{"formula": "CrRu2Ir6", "sg": "C2/m", "xc": "PBEsol+DMFT", "largest lasting moment of a d shell in the paramagnet [μB]": 0.394, "largest instantaneous moment of a d shell [μB]": 2.086, "mass enhancement of the quasiparticles": 1.122}
{"formula": "NiSe2", "sg": "R-3m", "xc": "PBEsol+DMFT", "largest lasting moment of a d shell in the paramagnet [μB]": 0.139, "largest instantaneous moment of a d shell [μB]": 1.101, "mass enhancement of the quasiparticles": 1.224}
{"formula": "FeIr8", "sg": "I4/mmm", "xc": "PBEsol+DMFT", "largest lasting moment of a d shell in the paramagnet [μB]": 1.026, "largest instantaneous moment of a d shell [μB]": 2.128, "mass enhancement of the quasiparticles": 1.325}
{"formula": "CrNi2Ga", "sg": "P4/mmm", "xc": "PBEsol+DMFT", "largest lasting moment of a d shell in the paramagnet [μB]": 3.502, "largest instantaneous moment of a d shell [μB]": 3.740}
{"formula": "Mn3CoAl4", "sg": "P4/mmm", "xc": "PBEsol+DMFT", "largest lasting moment of a d shell in the paramagnet [μB]": 2.605, "largest instantaneous moment of a d shell [μB]": 2.996}
{"formula": "CrCoPt2", "sg": "P4/mmm", "case": "+4.5% biaxial strain in the (001) plane, other dimensions held", "xc": "PBEsol+DMFT", "largest lasting moment of a d shell in the paramagnet [μB]": 3.668, "largest instantaneous moment of a d shell [μB]": 3.880}
{"formula": "LuNiSi", "sg": "I41md", "xc": "PBEsol+DMFT", "largest lasting moment of a d shell in the paramagnet [μB]": 0.028, "largest instantaneous moment of a d shell [μB]": 0.994, "mass enhancement of the quasiparticles": 1.092}
{"formula": "YRh2Si2", "sg": "I4/mmm", "xc": "PBEsol+DMFT", "largest lasting moment of a d shell in the paramagnet [μB]": 0.000, "largest instantaneous moment of a d shell [μB]": 1.177, "mass enhancement of the quasiparticles": 1.041}
{"formula": "Sr2WTiO6", "sg": "C2/m", "case": "-2.4% uniaxial strain along [100]", "xc": "PBEsol+DMFT", "largest lasting moment of a d shell in the paramagnet [μB]": 0.080, "largest instantaneous moment of a d shell [μB]": 1.302, "mass enhancement of the quasiparticles": 1.058}
{"formula": "Cs2NiH5", "sg": "P4/mmm", "xc": "PBEsol+DMFT", "largest lasting moment of a d shell in the paramagnet [μB]": 0.023, "largest instantaneous moment of a d shell [μB]": 0.932, "mass enhancement of the quasiparticles": 1.049}
{"formula": "PdAu2F5", "sg": "C2/m", "xc": "PBEsol+DMFT", "largest lasting moment of a d shell in the paramagnet [μB]": 1.735, "largest instantaneous moment of a d shell [μB]": 1.808}
{"formula": "Mn2CdGa", "sg": "P4/mmm", "xc": "PBEsol+DMFT", "largest lasting moment of a d shell in the paramagnet [μB]": 3.114, "largest instantaneous moment of a d shell [μB]": 3.347}
{"formula": "Ba2MnAl2O6", "sg": "R-3m", "xc": "PBEsol+DMFT", "largest lasting moment of a d shell in the paramagnet [μB]": 4.797, "largest instantaneous moment of a d shell [μB]": 4.818}
{"formula": "Ti2Cu3", "sg": "P4/nmm", "xc": "PBEsol+DMFT", "largest lasting moment of a d shell in the paramagnet [μB]": 0.363, "largest instantaneous moment of a d shell [μB]": 1.696, "mass enhancement of the quasiparticles": 1.388}
{"formula": "Y2Ni2Zn", "sg": "Immm", "case": "+2.25% shear strain between [100] and [010]", "xc": "PBEsol+DMFT", "largest lasting moment of a d shell in the paramagnet [μB]": 0.038, "largest instantaneous moment of a d shell [μB]": 0.996, "mass enhancement of the quasiparticles": 1.110}
{"formula": "MgInMnCl6", "sg": "P312", "xc": "PBEsol+DMFT", "largest lasting moment of a d shell in the paramagnet [μB]": 4.835, "largest instantaneous moment of a d shell [μB]": 4.852}
{"formula": "Zr3PtNiAgAl3", "sg": "P-6", "xc": "PBEsol+DMFT", "largest lasting moment of a d shell in the paramagnet [μB]": 0.039, "largest instantaneous moment of a d shell [μB]": 1.004, "mass enhancement of the quasiparticles": 1.015}
{"formula": "Ti2VTe4", "sg": "P-1", "case": "+2.4% biaxial strain in the (001) plane, other dimensions held", "xc": "PBEsol+DMFT", "largest lasting moment of a d shell in the paramagnet [μB]": 2.618, "largest instantaneous moment of a d shell [μB]": 2.924}
{"formula": "HfTi2Se6", "sg": "C2/m", "xc": "PBEsol+DMFT", "largest lasting moment of a d shell in the paramagnet [μB]": 0.000, "largest instantaneous moment of a d shell [μB]": 1.473, "mass enhancement of the quasiparticles": 1.113}
{"formula": "Hf2CrZn", "sg": "P4/mmm", "xc": "PBEsol+DMFT", "largest lasting moment of a d shell in the paramagnet [μB]": 0.669, "largest instantaneous moment of a d shell [μB]": 2.016, "mass enhancement of the quasiparticles": 1.341}
{"formula": "1T-vanadium(IV) sulfide", "case": "-1% biaxial strain in the (10-10) plane", "xc": "PBEsol+DMFT", "largest lasting moment of a d shell in the paramagnet [μB]": 0.351, "largest instantaneous moment of a d shell [μB]": 1.818, "mass enhancement of the quasiparticles": 1.350}
{"formula": "Ta2MoO6", "sg": "P-31m", "xc": "PBEsol+DMFT", "largest lasting moment of a d shell in the paramagnet [μB]": 2.723, "largest instantaneous moment of a d shell [μB]": 2.923}
{"formula": "V2Sn3Se10", "sg": "C2/m", "xc": "PBEsol+DMFT", "largest lasting moment of a d shell in the paramagnet [μB]": 1.095, "largest instantaneous moment of a d shell [μB]": 2.021, "mass enhancement of the quasiparticles": 1.949}
{"formula": "NiAg3InBi", "sg": "P3m1", "xc": "PBEsol+DMFT", "largest lasting moment of a d shell in the paramagnet [μB]": 0.085, "largest instantaneous moment of a d shell [μB]": 0.946, "mass enhancement of the quasiparticles": 1.199}
{"formula": "Co7Pt", "sg": "P-6m2", "xc": "PBEsol+DMFT", "largest lasting moment of a d shell in the paramagnet [μB]": 0.933, "largest instantaneous moment of a d shell [μB]": 1.679, "mass enhancement of the quasiparticles": 2.284}
{"formula": "K2SrMnV2O8", "sg": "P-3m1", "xc": "PBEsol+DMFT", "largest lasting moment of a d shell in the paramagnet [μB]": 4.801, "largest instantaneous moment of a d shell [μB]": 4.822}
{"formula": "cubic BaNbO3", "case": "-2% biaxial strain in the (110) plane", "xc": "PBEsol+DMFT", "largest lasting moment of a d shell in the paramagnet [μB]": 0.192, "largest instantaneous moment of a d shell [μB]": 1.484, "mass enhancement of the quasiparticles": 1.231}
{"formula": "YRhZn4", "sg": "F-43m", "xc": "PBEsol+DMFT", "largest lasting moment of a d shell in the paramagnet [μB]": 0.000, "largest instantaneous moment of a d shell [μB]": 1.124}
{"formula": "Mn2Ga2AlIn", "sg": "Amm2", "xc": "PBEsol+DMFT", "largest lasting moment of a d shell in the paramagnet [μB]": 1.504, "largest instantaneous moment of a d shell [μB]": 2.393, "mass enhancement of the quasiparticles": 3.335}
{"formula": "CoNiCu3", "sg": "Imm2", "case": "at 10 GPa", "xc": "PBEsol+DMFT", "largest lasting moment of a d shell in the paramagnet [μB]": 1.038, "largest instantaneous moment of a d shell [μB]": 1.602, "mass enhancement of the quasiparticles": 2.612}
{"formula": "ZrVMo2N4", "sg": "P2/m", "case": "P2/m order with 67% unlike pairs", "xc": "PBEsol+DMFT", "largest lasting moment of a d shell in the paramagnet [μB]": 0.291, "largest instantaneous moment of a d shell [μB]": 1.734, "mass enhancement of the quasiparticles": 1.253}
{"formula": "Na2BiFeO4", "sg": "P2/m", "case": "on the lattice of Na2TlFeO4", "xc": "PBEsol+DMFT", "largest lasting moment of a d shell in the paramagnet [μB]": 4.760, "largest instantaneous moment of a d shell [μB]": 4.782}